Simulation summary

With WC, we obtain for ordered Ba₀.₅Sr₀.₂₅Ca₀.₂₅(110) [#99] (13.5 Å thick) a work function of 1.0 eV.